With r2SCAN+rVV10, we obtain for the reaction O-H* + InCp → O-In* + CpH (InCp = (cyclopentadienyl)indium) on a-Al2O3 with a surface OH coverage of 7.2 per nm² (surface cell area 1.11 nm²) (remark: one patch of a glass that a learned potential made; the slab has a lower form) a d_TS(H–C) of the bond formed in the reaction of 1.42 angstrom, a d_TS(In–O) of the bond formed in the reaction of 2.97 angstrom, a d_TS(O–H) of the bond cleaved in the reaction of 1.23 angstrom, an In-C interatomic distance at the TS geometry (min. of 5 bonds broken in the reaction) of 2.75 angstrom, a longest indium–carbon distance in the transition state among the 5 such bonds broken in the reaction of 3.85 angstrom and a lower bound on the saddle-point imaginary frequency of 1048 1/cm.
With r2SCAN+rVV10, we obtain for the reaction O-H* + HfCp2Me2 → O-Hf(C5H5)2Me* + CH4 (HfCp2Me2 = bis(cyclopentadienyl)dimethylhafnium) on Cu2O(100) with 5.6 bridging OH per nm² (a model of copper's native oxide) (1.43 nm² cell) a d_TS(H–C) of the bond formed in the reaction of 1.50 angstrom, a d_TS(Hf–O) of the bond formed in the reaction of 2.26 angstrom, a d_TS(O–H) of the bond cleaved in the reaction of 1.12 angstrom, a d_TS(Hf–C) of the bond cleaved in the reaction of 2.61 angstrom, a lower bound on the saddle-point imaginary frequency of 742 1/cm and a zero-point correction to the TS energy referenced to the separated reactants of -0.03 eV.
With r2SCAN+rVV10, we obtain for the reaction O-H* + AlMe2(OiPr) → O-AlMe(OiPr)* + CH4 (first ligand exchange) on a-InGaZnO4 at a surface coverage of 6.9 OH/nm² (cell area 1.16 nm²) (remark: one patch of a glass that a learned potential made; the saddle covers only part of the step) a TS bond length of the new H-C bond of 1.24 angstrom, a TS bond length of the new Al-O bond of 3.10 angstrom, a TS bond length of the scissile O-H bond of 1.45 angstrom, a TS bond length of the scissile Al-C bond of 2.20 angstrom and a saddle-point imaginary-mode frequency (lower bound) of 444 1/cm.
Calculations on the reaction O-H* + Ru(C6H6)(chd) → O-Ru(C6H6)(chd·H)* (Ru(C6H6)(chd) = (benzene)(1,3-cyclohexadiene)ruthenium) on methylated amorphous SiO2 (a model of SiOCH), with 2.8 Si-CH3 and 1.4 OH per nm² (1.45 nm² cell) with r2SCAN+rVV10 (remark: one patch of a glass that a learned potential made; the slab may have a lower form) yield a d_TS(H–C) of the bond formed in the reaction of 1.15 angstrom, a d_TS(Ru–O) of the bond formed in the reaction of 2.85 angstrom, a d_TS(O–H) of the bond cleaved in the reaction of 1.81 angstrom, a lower bound on the saddle-point imaginary frequency of 124 1/cm and a zero-point correction to the TS energy referenced to the separated reactants of 0.05 eV.